Calculated properties

clean (100) surface of TiN, reaction MoCl5 → MoCl4* + Cl* at a full inhibitor layer of butylphosphonic acid (bound by BuPO3H2 → PC4H10O3* + ½ H2; 5.6 per nm²), less one molecule per cell,, 1.78 nm² periodic slab, gas held at 10 Pa by transition-state theory on r²SCAN+rVV10 (remark: not checked against measurements; an unconfirmed saddle; each molecule is taken to wait as the bound ion; the adsorbed precursor is ionized, so this holds only at about one per cell; with estimated vibrations) => k_B T² d ln k/dT for the reaction from the adsorbed state at 400 °C 0.73 eV, log10 of the prefactor of the reaction from the adsorbed state in s⁻¹ at 400 °C 10.8, common logarithm of the forward reaction rate coefficient (per second, from the adsorbed state) at 400 °C 5.3, lg(r_f / s⁻¹) per site, reverse reaction excluded, T = 400 °C 3.9
amorphous HfO₂ with 6.7×10¹⁴ OH/cm², reaction O-H* + HfCl4 → O-HfCl3* + HCl at a full inhibitor layer of iodoethane (bound by EtI → C2H5* + I*; 1.7 per nm²), 1.19 nm² periodic slab, gas held at 10 Pa by transition-state theory on optB88-vdW//r²SCAN+rVV10 (remark: not checked against measurements; one patch of a glass that a learned potential made; with estimated vibrations) => k_B T² d ln k/dT for the reaction from the adsorbed state at 250 °C 1.06 eV, common logarithm of the forward reaction rate coefficient (per second, from the adsorbed state) at 250 °C 2.9, log10 k_r (reverse reaction, k_r in s⁻¹) at 250 °C 9.4, log10 of the reactive sticking coefficient at 250 °C -0.1
amorphous Si₃N₄ surface with 4.3 NH₂ nm⁻² and 4.3 NH nm⁻², reaction N-H* + Hf(NEtMe)4 → N-Hf(NEtMe)3* + HNEtMe (Hf(NEtMe)4 = tetrakis(ethylmethylamido)hafnium), 2.33 nm² periodic slab, gas held at 10 Pa by transition-state theory on r²SCAN+rVV10 (remark: this method missed its lab check on sticking probabilities; its edge-sharing tetrahedra may be unusually reactive; one patch of a glass that a learned potential made; the slab has a lower form) => k_B T² d ln k/dT for the reaction from the adsorbed state at 250 °C 0.40 eV, log10 of the prefactor of the reaction from the adsorbed state in s⁻¹ at 250 °C 12.5, common logarithm of the forward reaction rate coefficient (per second, from the adsorbed state) at 250 °C 8.6, log10 k_r (reverse reaction, k_r in s⁻¹) at 250 °C 9.3, log10 of the reactive sticking coefficient at 250 °C -1.7
pristine Cu(111), reaction Hf(NMe2)4 → C8H23HfN4* + H* (by C-H scission; Hf(NMe2)4 = tetrakis(dimethylamido)hafnium) at a full inhibitor layer of 1,3-dimethylimidazol-2-ylidene (bound by IMe → C5H7N2* + ½ H2; 3.4 per nm²), 1.48 nm² periodic slab, gas held at 10 Pa by transition-state theory on r²SCAN+rVV10 (remark: not checked against measurements; its electronic state is in doubt; the inhibitors move aside, over an unknown barrier; with estimated vibrations) => k_B T² d ln k/dT for the reaction from the adsorbed state at 250 °C 1.80 eV, log10 of the prefactor of the reaction from the adsorbed state in s⁻¹ at 250 °C 9.9, common logarithm of the forward reaction rate coefficient (per second, from the adsorbed state) at 250 °C -7.4, log10 of the reactive sticking coefficient at 250 °C -20.2
pristine Ru(0001), reaction RuCp2 → C10H9Ru* + H* (by C-H scission; RuCp2 = bis(cyclopentadienyl)ruthenium) at a full inhibitor layer of ethanol (bound by EtOH → C2H5O* + ½ H2; 5.7 per nm²), less one molecule per cell,, 1.57 nm² periodic slab, gas held at 10 Pa by transition-state theory on r²SCAN+rVV10 (remark: not checked against measurements; from a constrained structure, not a true saddle; the inhibitors move aside, over an unknown barrier; the top may be a constrained point on the way into the layer; with estimated vibrations) => k_B T² d ln k/dT for the reaction from the adsorbed state at 250 °C 0.27 eV, log10 of the prefactor of the reaction from the adsorbed state in s⁻¹ at 250 °C 12.1, common logarithm of the forward reaction rate coefficient (per second, from the adsorbed state) at 250 °C 9.5, log10 k_r (reverse reaction, k_r in s⁻¹) at 250 °C 10.7, log10 of the reactive sticking coefficient at 250 °C -1.6
hydroxylated ZrO₂(1̄11) in the monoclinic phase, with 4.5 bridging OH/nm², reaction O-H* + MoO2Cl2 → O-MoO2Cl* + HCl at a full inhibitor layer of butylphosphonic acid (bound by BuPO3H2 + OH* → PC4H10O3* + H2O; 4.5 per nm²), less one molecule per cell,, 1.33 nm² periodic slab, gas held at 10 Pa by transition-state theory on optB88-vdW//r²SCAN+rVV10 (remark: not checked against measurements; from a constrained structure, not a true saddle; the reference layer relaxed to a lower form; with estimated vibrations) => k_B T² d ln k/dT for the reaction from the adsorbed state at 400 °C 1.10 eV, common logarithm of the forward reaction rate coefficient (per second, from the adsorbed state) at 400 °C 5.0, log10 of the reactive sticking coefficient at 400 °C -8.5
pristine W(110), reaction Mo(PhEt)2 → C16H19Mo* + H* (by C-H scission; Mo(PhEt)2 = bis(ethylbenzene)molybdenum) at a full inhibitor layer of acetylacetone (enol) (bound by Hacac → C5H7O2* + ½ H2; 2.7 per nm²), less one molecule per cell,, 1.48 nm² periodic slab, gas held at 10 Pa by transition-state theory on optB88-vdW//r²SCAN+rVV10 (remark: not checked against measurements; with estimated vibrations) => k_B T² d ln k/dT for the reaction from the adsorbed state at 250 °C 0.05 eV, common logarithm of the forward reaction rate coefficient (per second, from the adsorbed state) at 250 °C 12.6, log10 k_r (reverse reaction, k_r in s⁻¹) at 250 °C 3.1, log10 of the reactive sticking coefficient at 250 °C 0.0
amorphous TiO2 with 4.1 OH per nm², carrying the product of Mo(CO)6 → Mo(CO)5* + CO, reaction Mo(CO)5* + H2 → Mo(CO)5(H2) (which leaves the surface), 1.46 nm² cell, gas at 10 Pa by transition-state theory on rev-vdW-DF2//r²SCAN+rVV10 (remark: not checked against measurements; one patch of a glass that a learned potential made) => k_B T² d ln k/dT for the reaction from the adsorbed state at 250 °C 0.70 eV, common logarithm of the forward reaction rate coefficient (per second, from the adsorbed state) at 250 °C 4.6, log10 k_r (reverse reaction, k_r in s⁻¹) at 250 °C 8.5, log10 of the reactive sticking coefficient at 250 °C -8.1
amorphous SiO₂ with 4.1×10¹⁴ OH/cm², reaction Mo(CO)6 → Mo(CO)5* + CO at a full inhibitor layer of 2,2,6,6-tetramethyl-3,5-heptanedione (enol) (bound by Hthd + OH* → C11H19O2* + H2O; 1.4 per nm²), less one molecule per cell,, 1.45 nm² periodic slab, gas held at 10 Pa by transition-state theory on ωB97M-V//r²SCAN+rVV10 (remark: not checked against measurements; from a constrained structure, not a true saddle; one patch of a glass that a learned potential made; the slab has a lower form; with estimated vibrations) => k_B T² d ln k/dT for the reaction from the adsorbed state at 250 °C 1.49 eV, common logarithm of the forward reaction rate coefficient (per second, from the adsorbed state) at 250 °C -2.3, log10 k_r (reverse reaction, k_r in s⁻¹) at 250 °C 4.4, log10 of the reactive sticking coefficient at 250 °C -11.2
amorphous Al₂O₃ with 7.2×10¹⁴ OH/cm², reaction O-H* + GaCl3 → O-GaCl2* + HCl at a full inhibitor layer of (dimethylamino)trimethylsilane (bound by SiMe3(NMe2) + H* → SiC3H9* + C2H7N; 2.7 per nm²), 1.11 nm² periodic slab, gas held at 10 Pa by transition-state theory on rev-vdW-DF2//r²SCAN+rVV10 (remark: not checked against measurements; one patch of a glass that a learned potential made; the slab has a lower form; with estimated vibrations) => k_B T² d ln k/dT for the reaction from the adsorbed state at 250 °C 1.19 eV, common logarithm of the forward reaction rate coefficient (per second, from the adsorbed state) at 250 °C 1.7, log10 k_r (reverse reaction, k_r in s⁻¹) at 250 °C 10.2, log10 of the reactive sticking coefficient at 250 °C -6.0
Si0.5Ge0.5(100), with OH on each dimer's Si and H on its Ge, on alternate sides of the row, reaction OH* + aniline → NHPh* + H2O, 1.22 nm² periodic slab, gas held at 10 Pa by transition-state theory on ωB97M-V//r²SCAN+rVV10 (remark: r2SCAN+rVV10 missed its lab check on sticking probabilities; one random arrangement of the alloy; with estimated vibrations) => k_B T² d ln k/dT for the reaction from the adsorbed state at 250 °C 1.55 eV, common logarithm of the forward reaction rate coefficient (per second, from the adsorbed state) at 250 °C -2.9, log10 k_r (reverse reaction, k_r in s⁻¹) at 250 °C -0.4, log10 of the reactive sticking coefficient at 250 °C -13.9
amorphous InGaZnO₄ with 6.9×10¹⁴ OH/cm², reaction OH* + BuSH → SBu* + H2O (BuSH = butanethiol), 1.16 nm² periodic slab, gas held at 10 Pa by transition-state theory on rev-vdW-DF2//r²SCAN+rVV10 (remark: this method missed its lab check on sticking probabilities; one patch of a glass that a learned potential made; the slab has a lower form) => k_B T² d ln k/dT for the reaction from the adsorbed state at 250 °C 0.23 eV, common logarithm of the forward reaction rate coefficient (per second, from the adsorbed state) at 250 °C 10.4, log10 of the reactive sticking coefficient at 250 °C -1.2
amorphous Ta₂O₅ with 4.7×10¹⁴ OH/cm², reaction OH* + AcOH → OAc* + H2O (AcOH = acetic acid), 1.27 nm² periodic slab, gas held at 10 Pa by transition-state theory on HSE06-D3(BJ)//r²SCAN+rVV10 (remark: r2SCAN+rVV10 missed its lab check on sticking probabilities; an approximate top, which may be no true saddle; one patch of a glass that a learned potential made; the slab has a lower form; with estimated vibrations) => k_B T² d ln k/dT for the reaction from the adsorbed state at 250 °C 0.40 eV, common logarithm of the forward reaction rate coefficient (per second, from the adsorbed state) at 250 °C 8.6, log10 k_r (reverse reaction, k_r in s⁻¹) at 250 °C 12.4, log10 of the reactive sticking coefficient at 250 °C 0.0
AlN(0001) with 75% of the surface Al atoms bearing NH₂ and 25% bearing NH₃, reaction N-H* + MoCp2H2 → N-MoH2(C5H5)* + CpH (MoCp2H2 = bis(cyclopentadienyl)dihydridomolybdenum), 1.00 nm² periodic slab, gas held at 10 Pa by transition-state theory on r²SCAN+rVV10 (remark: this method missed its lab check on sticking probabilities; the polar slab has an unscreened field) => k_B T² d ln k/dT for the reaction from the adsorbed state at 250 °C 3.19 eV, log10 of the prefactor of the reaction from the adsorbed state in s⁻¹ at 250 °C 12.5, common logarithm of the forward reaction rate coefficient (per second, from the adsorbed state) at 250 °C -18.2, log10 of the reactive sticking coefficient at 250 °C -29.5
pristine Co(0001), reaction Hf(NMe2)4 → C8H23HfN4* + H* (by C-H scission; Hf(NMe2)4 = tetrakis(dimethylamido)hafnium) at a full inhibitor layer of butanethiol (bound by BuSH → C4H9S* + ½ H2; 6.1 per nm²), less one molecule per cell,, 1.47 nm² periodic slab, gas held at 10 Pa by transition-state theory on optB88-vdW//r²SCAN+rVV10 (remark: not checked against measurements; a surface atom is drawn up, over an unknown barrier; from a constrained structure, not a true saddle; with estimated vibrations) => k_B T² d ln k/dT for the reaction from the adsorbed state at 250 °C 3.42 eV, common logarithm of the forward reaction rate coefficient (per second, from the adsorbed state) at 250 °C -23.0, log10 of the reactive sticking coefficient at 250 °C -35.5
bare Mo(110), reaction Hf(NMe2)4 → C8H23HfN4* + H* (by C-H scission; Hf(NMe2)4 = tetrakis(dimethylamido)hafnium) at a full inhibitor layer of butanethiol (bound by BuSH → C4H9S* + ½ H2; 5.9 per nm²), less one molecule per cell,, 1.54 nm² cell, gas at 10 Pa by transition-state theory on r²SCAN+rVV10 (remark: not checked against measurements; a higher saddle may lie on the way; an unconfirmed saddle; with estimated vibrations) => k_B T² d ln k/dT for the reaction from the adsorbed state at 250 °C 2.38 eV, log10 of the prefactor of the reaction from the adsorbed state in s⁻¹ at 250 °C 9.1, common logarithm of the forward reaction rate coefficient (per second, from the adsorbed state) at 250 °C -13.8, log10 of the reactive sticking coefficient at 250 °C -28.5
native oxide of tungsten, modeled as amorphous WO₃ with 4.1 OH per nm², reaction MoCl5 → MoCl4* + Cl* at a full inhibitor layer of (dimethylamino)trimethylsilane (bound by SiMe3(NMe2) + H* → SiC3H9* + C2H7N; 2.7 per nm²), less one molecule per cell,, 1.46 nm² periodic slab, gas held at 10 Pa by transition-state theory on r²SCAN+rVV10 (remark: not checked against measurements; from a constrained structure, not a true saddle; one patch of a glass that a learned potential made; with estimated vibrations) => k_B T² d ln k/dT for the reaction from the adsorbed state at 400 °C 0.38 eV, log10 of the prefactor of the reaction from the adsorbed state in s⁻¹ at 400 °C 13.2, common logarithm of the forward reaction rate coefficient (per second, from the adsorbed state) at 400 °C 10.4, log10 k_r (reverse reaction, k_r in s⁻¹) at 400 °C 9.5, lg(r_f / s⁻¹) per site, reverse reaction excluded, T = 400 °C 3.1
wurtzite CoO(0001) with 5.7 bridging OH per nm² (a model of cobalt's native oxide), reaction O-H* + HfCl4 → O-HfCl3* + HCl at a full inhibitor layer of aniline (bound by aniline + OH* → C6H6N* + H2O; 3.6 per nm²), less one molecule per cell,, 1.40 nm² cell, gas at 10 Pa by transition-state theory on HSE06-D3(BJ)//r²SCAN+rVV10 (remark: not checked against measurements; from a constrained structure, not a true saddle; the true top may be higher; with estimated vibrations) => k_B T² d ln k/dT for the reaction from the adsorbed state at 250 °C 1.13 eV, common logarithm of the forward reaction rate coefficient (per second, from the adsorbed state) at 250 °C 2.2, log10 of the reactive sticking coefficient at 250 °C 0.0